Ti substituting for one Zr atom at a depth of 4.6 Å in Si-terminated ZrSi2(021), axis convention c < a < b / rev-vdW-DF2 / height of Ti above the clean surface's top atoms: -4.66 Å / displacement of Ti from the lattice site: 0.03 Å / distance from Ti to the nearest Si: 2.64 Å / Bader charge of Ti: 1.16 e / largest displacement of a host atom: 0.09 Å